When Hg5Pd3Na (Aem2) is calculated with r²SCAN, the B_0 is 47 GPa. When CuIrTi2Ge2 (I-42d) is calculated with r²SCAN, the B_0 is 153 GPa.